DFT-PBEsol run on a single Mo adatom at a B step (with a triangular microfacet) of Ru(0001) finished: nearest-neighbour distance to Ru at the foot of the step = 2.43 Å, Bader partial charge at the base of the step = 0.51 e, Hirshfeld local magnetic moment magnitude at the bottom of the step = 0.00 μ_B